Simulation summary

We ran transition-state theory on rev-vdW-DF2//r²SCAN+rVV10 on the reaction [C4H9S]* + Si2Cl6 → Cl* + [C4H9S]Si(SiCl3)Cl2 at a full inhibitor layer of butanethiol (bound by BuSH → C4H9S* + ½ H2; 5.6 per nm²), less one molecule per cell, on bare TiN(100) (1.78 nm² cell, gas at 10 Pa) (remark: not checked against measurements; the reference layer relaxed to a lower form; with estimated vibrations) and found that its Arrhenius activation energy of the surface reaction starting from the adsorbed state at 400 °C is 2.17 eV, its base-10 logarithm of the unimolecular rate constant from the adsorbed state in s⁻¹ at 400 °C is -4.5 and its log10 of the reaction probability per surface collision at 400 °C is -19.4.
We ran r²SCAN+rVV10 on HfCl4 adsorbed on a full inhibitor layer of bis(dimethylamino)dimethylsilane (bound by SiMe2(NMe2)2 + H* → SiC4H12N* + C2H7N; 1.4 per nm²), less one molecule per cell, on Cu2O(100) with 5.6 bridging OH per nm² (a model of copper's native oxide) (1.43 nm² cell) and found that its d(Cl_ads–H_surf), shortest is 2.30 Å and its height of the precursor's Hf relative to the undisturbed layer's topmost non-H atom is -1.2 Å.
When the reaction O-H* + Hf(NMe2)4 → O-Hf(NMe2)3* + HNMe2 (with further changes of bonds; Hf(NMe2)4 = tetrakis(dimethylamido)hafnium) on GaN(0001) surface terminated by OH on three quarters of the top Ga and by H2O on the remaining quarter (A = 1.05 nm², P = 10 Pa) is calculated with transition-state theory on r²SCAN+rVV10 (remark: this method missed its lab check on sticking probabilities; a lower path may exist; a lower, reacted state exists; other bonds change too; the polar slab has an unscreened field; the slab has a lower form), the log10 of the back-reaction rate constant in s⁻¹ at 250 °C is 0.0.
When H2 adsorbed on β-Si3N4(0001) with 6.0 OH and 6.0 NH per nm², carrying the product of O-H* + Ru(EtCp)(dmpd) → O-Ru(EtCp)* + Hdmpd (1.50 nm² cell) is calculated with HSE06-D3(BJ)//r²SCAN+rVV10 (remark: not checked against measurements; includes a rearrangement of the surface; the reference surface relaxed to a lower form; the slab has a lower form), the molecular ΔE_ads (negative for binding) is -0.61 eV.
When the reaction Ru(Et-chd)* + H2 → Ru(H2)* + Et-chd (with the co-reactant's H-H bond parted) on amorphous Ta2O5 with 4.7 OH per nm², carrying the product of Ru(PhEt)(Et-chd) → RuC8H12* + C8H10* (and then C8H10 leaves to the gas) (1.27 nm² cell) is calculated with HSE06-D3(BJ)//r²SCAN+rVV10 (remark: not checked against measurements; one patch of a glass that a learned potential made; the precursor's own reaction is doubtful; the slab has a lower form), the overall reaction energy, separated reactants to separated products is 0.98 eV.
When H2O adsorbed on a full inhibitor layer of (diethylamino)trimethylsilane (bound by SiMe3(NEt2) → SiC7H18N* + ½ H2; 2.0 per nm²) on clean W(110) surface (A = 1.48 nm², P = 10 Pa) is calculated with transition-state theory on r²SCAN+rVV10 (remark: this method missed its lab check on layers' densities and losses), the log₁₀ of the equilibrium fractional surface coverage of the undissociated molecule at 250 °C, reactions excluded is -8.7.
We ran r²SCAN+rVV10 on the reaction C2H5S2* + H* → ethanedithiol at a full inhibitor layer of 1,2-ethanedithiol (bound by ethanedithiol + OH* → C2H5S2* + H2O; 3.3 per nm²) on amorphous HfO2 with 6.7 OH per nm² (1.19 nm² cell) (remark: one patch of a glass that a learned potential made) and found that its Bader atomic charge of the O atom taking part in the reaction, at the transition state is -1.31 e, its Bader atomic charge of the H atom taking part in the reaction, at the transition state is 0.33 e and its Bader atomic charge of the S atom taking part in the reaction, at the transition state is -0.46 e.
We ran transition-state theory on r²SCAN+rVV10 on the reaction [C2H3O2]* + HfCp2Me2 → Me* + [C2H3O2]Hf(C5H5)2Me* (HfCp2Me2 = bis(cyclopentadienyl)dimethylhafnium) at a full inhibitor layer of acetic acid (bound by AcOH → C2H3O2* + ½ H2; 7.6 per nm²) on clean Ru(0001) surface (A = 1.57 nm², P = 10 Pa) (remark: not checked against measurements; from a constrained structure, not a true saddle; with estimated vibrations) and found that its Arrhenius activation energy of the surface reaction starting from the adsorbed state at 250 °C is 4.41 eV, its lg(A/s⁻¹) for the forward reaction of the adsorbed reactant, T = 250 °C is 10.6, its base-10 logarithm of the unimolecular rate constant from the adsorbed state in s⁻¹ at 250 °C is -31.9 and its log10 of the reaction probability per surface collision at 250 °C is -46.3.